First-principles data

Crystal  Case  Method  Remark  Energetically favoured charge state with E$_F$ at the top of the Al$_{0.25}$Ga$_{0.75}$N valence band [e]  Thermodynamically stable charge state at E$_F$ = E$_{CBM}$ in Al$_{0.25}$Ga$_{0.75}$N [e]
O on N's site with added H near the interface of Si3N4 on the polar faces of Al0.25Ga0.75N  4.1 Å into the Al0.25Ga0.75N from interface 1, the metal face, (0001), of Al0.25Ga0.75N against Si3N4  HSE06  one site in one model; shallow levels aren't counted; the passivant doesn't stay bonded at the defect; its depth differs with its charge  2  0.00
N replacing O near the interface of SiO$_2$ on the polar Al$_{0.25}$Ga$_{0.75}$N surfaces  1.2 Å inside the a-SiO$_2$ layer, measured from interface 2 with the N-face (000$\bar{1}$) of Al$_{0.25}$Ga$_{0.75}$N, site bonded to 2 Si atoms  HISS  one site in one model; shallow levels aren't counted; includes a wider rearrangement of the stack  2  -1
N vacancy with 2 H atoms added near the interface between Al$_2$O$_3$ and Al$_{0.25}$Ga$_{0.75}$N(0001)  Ga-face Al$_{0.25}$Ga$_{0.75}$N(0001)/Al$_2$O$_3$, interface no. 1, 1.5 Å on the Al$_{0.25}$Ga$_{0.75}$N side  HSE06  one site in one model; shallow levels aren't counted; the passivant doesn't stay bonded at the defect; the defect moves or rebonds away from this site; its depth differs with its charge  5  -1